LiPuF6 (R-3, No. 148) by r2SCAN+U => nearest-neighbour Li–F distance 2.01 Å, nearest-neighbour Pu–F distance 2.07 Å
La3Fe2In3 (C2/m) by r²SCAN => shortest Fe–Fe bond length 2.59 Å, nearest-neighbour La–Fe distance 2.66 Å, nearest-neighbour Fe–In distance 2.67 Å, nearest-neighbour La–In distance 3.29 Å
Ag3Au4Sn (I4/mmm, No. 139) by r²SCAN => nearest-neighbour Ag–Au distance 2.87 Å, nearest-neighbour Au–Sn distance 2.93 Å
CePuIr2P2 (P-3m1, No. 164) by r²SCAN => nearest-neighbour Ir–P distance 2.37 Å, nearest-neighbour Pu–Ir distance 2.99 Å, nearest-neighbour Ce–P distance 3.01 Å
AuGeTe (Pmn2_1, No. 31) by r2SCAN+rVV10 => nearest-neighbour Au–Ge distance 2.55 Å, nearest-neighbour Ge–Te distance 2.68 Å
TlMn(CO3)2 (P-1) by r2SCAN+U => nearest-neighbour C–O distance 1.26 Å, nearest-neighbour Mn–O distance 1.94 Å, nearest-neighbour Tl–O distance 2.83 Å
Ba4ZrSe6 (R-3c, No. 167) by r2SCAN+rVV10 => nearest-neighbour Zr–Se distance 2.72 Å, nearest-neighbour Ba–Se distance 3.20 Å
Y6Si2BiSe3 (C2/m, No. 12) by r2SCAN+rVV10 => nearest-neighbour Y–Si distance 2.83 Å, nearest-neighbour Y–Se distance 2.89 Å, nearest-neighbour Y–Bi distance 3.01 Å
RhRu2O6 (P321, No. 150) by r²SCAN => nearest-neighbour Ru–O distance 1.94 Å, nearest-neighbour Rh–O distance 1.97 Å
Na3Ce2YSe6 (C2/m) by r2SCAN+rVV10 => nearest-neighbour Y–Se distance 2.88 Å, nearest-neighbour Ce–Se distance 2.97 Å, nearest-neighbour Na–Se distance 3.01 Å
MgV2Ni9 (P4/mmm, No. 123) by r²SCAN => nearest-neighbour V–Ni distance 2.40 Å, shortest Ni–Ni bond length 2.46 Å, nearest-neighbour Mg–Ni distance 2.51 Å
MnIn3Br5 (I4/mcm, No. 140) by r2SCAN+U+rVV10 => nearest-neighbour Mn–Br distance 2.51 Å, nearest-neighbour In–Br distance 3.16 Å
Pd7InP2Te2 (I4/mmm, No. 139) by r²SCAN => nearest-neighbour Pd–P distance 2.31 Å, nearest-neighbour Pd–Te distance 2.72 Å, nearest-neighbour Pd–In distance 2.78 Å
3R-Pr5Ni19 by r²SCAN => shortest Ni–Ni bond length 2.42 Å, nearest-neighbour Pr–Ni distance 2.86 Å
BaMg2Au4Zn (R-3m, No. 166) by r²SCAN => nearest-neighbour Au–Zn distance 2.66 Å, nearest-neighbour Mg–Au distance 2.75 Å, nearest-neighbour Ba–Au distance 3.42 Å
Ag2PbP2O7 (P-1) by r²SCAN => nearest-neighbour P–O distance 1.51 Å, nearest-neighbour Ag–O distance 2.30 Å, nearest-neighbour Pb–O distance 2.34 Å